DFT results

r2SCAN predicts that Zr₃TiN₂(010) surface (Amm2, No. 38) (11.5-Å-thick slab) has a surface energy σ of 2.32 J/m².
PBE gives a neutral Se monovacancy (site 2 of 4) in WMo₂VSe₈ (P-6m2, No. 187) (cell size N_atoms = 36) a density of states N(E) averaged over approximately EF ± 0.4 eV of 0.204 states/eV per atom, a near-EF spin polarization of -4.02 %, a net μ_spin per cell of 0.911 μ_B and a largest atomic spin magnetic moment of 0.336 μ_B.